DFT results

formula	space group	case	method	result
Cr3As	Pm-3n	neutral As vacancy, 32-atom cell	DFT-PBEsol	density of electronic states g(E) within roughly 0.4 eV on either side of the Fermi level 0.849 states/eV per atom
orthorhombic SrCaGeO₄	Cmcm, No. 63	-	TASK	conduction-band effective mass 0.48 m_0
rhombohedral VZn₃Ga₃	R3̄m, No. 166	-	HSEsol	density of electronic states g(E) within roughly 0.4 eV on either side of the Fermi level 0.224 states/eV per atom; Voigt–Reuss–Hill shear modulus 65.71 GPa; Young's modulus E in the Hill approximation 164.3 GPa; single-crystal elastic constant C11 236.2 GPa; single-crystal elastic constant C12 69.90 GPa; single-crystal elastic constant C13 48.80 GPa
monoclinic Sr₂ScZrO₆	P2₁/c, No. 14	(010)-oriented surface, 11.6 Å thick layer	DFT-PBEsol	surface energy σ 1.07 J m-2